Calculated properties

When SrAu5In [I-4m2, tetragonal] is calculated with HSE06, the calculated band gap is 0.00 eV.
When Zr2PS2 [R-3m, rhombohedral] is calculated with r²SCAN+rVV10, the resistivity times mean free path along worst axis is 194 ×10⁻¹⁶ Ω m².